shorted thin-film capacitor of wurtzite-structured AlN(0001) with O-terminated RuO2(101) as top and bottom electrodes, 8 cation planes thick, rutile RuO2 strained to fit the film, single domain, polarized from bottom to top, with one N vacancy in the outermost layer at the bottom interface, one per 50 Å², neutral cell by PBEsol with a finer k-mesh on r2SCAN+rVV10 geometries (remark: not checked against measurements; an electrode reconstructed; the defect may be spread over several sites) → uncorrected vacancy formation energy referenced to N2 at 0 K -1.37 eV
HfO2 on SiO2 (both amorphous), Hf atom (bonded to 6 O at 1.98 to 2.20 Å; 3.7 Å from the defect's centre; 3.5 Å into the amorphous HfO2 from the interface) at interstitial H (charge +1; 4.0 Å into the amorphous HfO2 from the interface) in a stack by PBEsol ΔSCF on HSE06 geometries (remark: atoms' shifts narrowly missed their lab check; one small model of the interface; includes a wider rearrangement of the stack; the frozen core made Hf's shifts 21% too large in test molecules) → defect-induced shift in the Hf 4f binding energy of the same atom 0.12 eV, initial-state contribution to the Hf 4f core-level shift relative to the same atom without the defect 0.14 eV, final-state contribution to the Hf 4f core-level shift relative to the same atom without the defect -0.02 eV
Al3Ni2 [P-3m1], Pt dissolved, Δμi ≤ 0 and vacancy E_f ≥ 0 as the only bounds on the rich limits, no limits from other compounds by optB86b-vdW on r2SCAN geometries (remark: the same calculation in r2SCAN missed its lab check) → equilibrium activation energy for diffusion by the Ni vacancy mechanism, relative to its most stable site (Ni-rich limit) 4.43 eV, equilibrium activation energy Q for diffusion via Ni vacancies in the Al-rich limit, measured from its lowest-energy site 2.89 eV
Ge [Fd-3m], ordered alloy with C substituting for 1 of 16 Ge atoms, F-43m Ge15C cell, zero net charge, [111] tensile loading, transverse and shear stresses relaxed by RPBE → true stress at 12.5% elongation 7.87 GPa, true stress at 15% elongation 7.84 GPa, true stress at 16.2% elongation 7.99 GPa, true stress at 16.9% elongation 8.07 GPa, true stress at 17.5% elongation 7.95 GPa, true stress at 20% elongation 8.02 GPa
monoclinic ZrO2 [P21/c], Mn on Zr's site, charge -2, spin 5/2, about C1 symmetry, nucleus: O with 2 Zr at 1.98 to 2.07 Å and 1 Mn at 2.12 Å, 2.12 Å from the atom with the most spin by DD-PBE0 on HSE06 geometries → ¹⁷O isotropic hyperfine coupling constant -7.50 MHz, anisotropic ¹⁷O hyperfine coupling constant b (A∥ = a + 2b) -0.97 MHz, CQ(¹⁷O) -0.75 MHz, Voronoi spin population of the atom 0.048 electrons
In-Ga-O in the amorphous phase (In:Ga at. ratio 2:1), O atom (bonded to 2 In and 2 Ga; 3.23 Å from the defect) at interstitial H (charge -1; as H on metal; nearest metals Ga at 1.7 Å, In at 1.9 Å, Ga at 3.0 Å, In at 3.2 Å and In at 3.4 Å) by DFT (r2SCAN) (remark: such values missed their lab check; a learned potential made the glass; the structure isn't a minimum in HSE06; usually not the lowest form at this charge) → ¹⁷O quadrupolar coupling constant C_Q -2.34 MHz, quadrupolar asymmetry parameter ηQ 0.67
hydroxylated hexagonal La2O3(0001), with 10.0 OH per nm², Si atom (in Cl3Si; bonded to 3 Cl, and to O of the surface) of reacted SiCl4 (split into Cl3Si (on O) and Cl (on La)), coverage 0.83 per nm² by r2SCAN ΔSCF on r2SCAN+rVV10 geometries (remark: not checked against measurements; one of several forms of this termination; the surface is metastable, as it has a lower form; other products may be lower; a little less sure, as it converged slowly) → EB(Si 2p3/2) − EB(Si 2p3/2 of Si bonded to 4 Cl in gas-phase SiCl4) -3.48 eV, core-hole screening part of the Si 2p3/2 CLS relative to Si coordinated to 4 Cl in an isolated SiCl4 molecule -0.93 eV
transition state 2 in the H3PO4-induced rupture of the Si-O bond in Si(CH3)(OH)2-OSiH3 (cluster representing a low-k organosilicate) in water, 4 further explicit waters, etchant at 1 mol/L, associative path; at this point: Si-O breaks and H transfer by B3LYP-D4/C-PCM → Si(central)–O(leaving) bond length 1.952 Å, imaginary-mode frequency νi (magnitude) 735 cm^-1
bixbyite Y2O3, Ge at the Y position (GeY), Y site with 6 O ligands, mean bond length 2.28 Å, net spin moment 0 μB when the charge is +1 and 1 μB when it is 0 by HSE06 + one-dimensional multiphonon theory (remark: one charge is never the lowest (negative U); the carrier changes its orbital on the way; one vibration describes it poorly; from an extrapolated curve; near or past the s-wave limit, so it only shows fast capture; such values missed their lab check badly, and real capture can be far faster) → direct multiphonon electron capture cross-section at 300 K, charge state +1 2e-13 cm², direct multiphonon electron capture cross-section at 150 K, charge state +1 3.4e-13 cm², direct multiphonon electron capture cross-section at 450 K, charge state +1 1.6e-13 cm², electron capture coefficient Cn at 300 K by direct multiphonon capture, initial charge state +1 3.3e-06 cm³/s, local Arrhenius activation energy of the electron-capture cross-section σn at about 300 K, trap charge +1 before capture -0.02 eV
the reactant complex of the gas-phase oxidative addition RuCl2(CO)2 + CH3OH → RuH(CH3O)Cl2(CO)2, singlet by ωB97X-D3(BJ) → S − S(separated reactants) at 298 K and 1 bar -161.2 J/(mol K), overall charge on the first reactant's atoms by Hirshfeld (stockholder) partitioning -0.19 e
amorphous mixed oxide of indium, gallium and zinc in the atomic proportions 2:3:1, Ga atom (neighbours O at 1.84, 1.89 and 1.90 Å; H at 1.62 Å; nearest metal Ga at 3.01 Å; 1.62 Å from the defect) at an O vacancy holding two H (charge +2; as one H on metal and a hydroxyl; the missing O was bonded to 1 In, 2 Ga and 1 Zn; nearest metals Ga at 1.8 Å, Ga at 2.3 Å, In at 2.4 Å, Zn at 2.8 Å and Ga at 3.4 Å) by LAK ΔSCF on r2SCAN geometries (remark: not checked against measurements; a learned potential made the glass; without the cell's charged background, about 0.2 eV higher per unit of positive charge) → Ga 2p binding energy relative to the average for gallium in the defect-free film -0.01 eV
V_O with 2 added H near the a-Al2O3/a-SiO2 interface, within non-crystalline Al2O3, 5.2 Å from interface no. 1 by DFT (r2SCAN) (remark: one site in one model; shallow levels aren't counted; the passivant doesn't stay bonded at the defect; includes a wider rearrangement of the stack) → stable defect charge at EF − EV = 0, with EV that of a-Al2O3 4 e, charge state of lowest formation energy at the conduction band minimum of amorphous Al2O3 0.00 e